DFT results

VPt₃S₃Se₅ (Cm) was studied in HSE06+D3(BJ), where its net magnetic moment μ equals 0.10 μB per atom.

Within HLE16, the (001) surface of Ca₂LaSbO₆ (P2₁/c) (16.5 Å slab) (remark: doubtful: the cells may differ in a second way, such as a distortion that only some of them made, so their differences needn't come from the stated change) is found to have an electron affinity χ of 3.75 eV.

As substituting for Se in Cu2HgGeS2Se2 (C2) (1 in 8) was studied in r²SCAN, where its cell length a equals 12.16 Å, its unit-cell parameter b equals 5.624 Å, its lattice parameter c equals 5.645 Å, its average bond length at the dopant site (4 nearest neighbors) equals 2.419 Å and its volume change per atom equals -0.131 %.

Within r2SCAN+D3(BJ)-ATM, the (112̄0) surface of La₂RuAlO₆ (R3̄) (8.3 Å slab) (remark: doubtful: it includes the strain energy of another functional's geometry) is found to have a surface energy σ of 1.52 J/m².

The (110) surface of Ba₂SrMg (P4mm) (15.0 Å slab) was studied in DFT-LDA, where its workfunction equals 1.18 eV.

BaCaRuAlO6 (F-43m) was studied in r2SCAN+D3(BJ) (remark: not the ground state), where its V/N equals 11.5 Å³ per atom.

Mo incorporated on the Hf sublattice in HfPdSn (P6₃mc) (1 of 12 replaced) was studied in r²SCAN, where its substitutional energy equals 2.83 eV.

A neutral Al vacancy in Y4AlS3 (Cmmm) (32-atom cell, from the pure elements) was studied in DFT-LDA (remark: doubtful: it includes the strain energy of another functional's geometry), where its formation energy equals 1.13 eV.

Within GGA-PBEsol, a neutral vacant Ir site (site 1 of 3) in Hf₄Ir₃Cu (Pmm2) (vs. pure elements, 32 atoms/cell) is found to have a formation energy of 2.65 eV.

Within r²SCAN, a neutral Te vacancy (site 2 of 3) in Mg2Zn3S2Te3 (Cm) (30-atom cell, from the pure elements) is found to have a formation energy of 2.83 eV.

Within DFT-LDA, Sc6Cd5Si (Cmmm) is found to have a density of states within about 0.4 eV of the Fermi energy of 0.861 states/eV per atom.

A (110)-oriented film of Sr₂MgZn (thickness ≈ 8 Å, Tl substituted for the outermost Mg) was studied in HSE, where its calculated band gap equals 0.00 eV.